We ran LDA on an isolated sheet of CoSe (two layers, turned 180°, Se over Se) and found that its work function φ is 4.4 eV.